At the r²SCAN+rVV10 level, the etch step Br2(g) → Br (on 1 O and 2 Sr) + Br (on 2 Sr) (Br2 breaking its Br-Br bond) on clean SrO-terminated (001) surface of tetragonal SrTiO3 (surface area of 1.21 nm² per cell) shows a Bader charge on the reacting Sr atom in the transition state of 1.63 e and a Bader charge on the reacting O atom in the transition state of -1.06 e.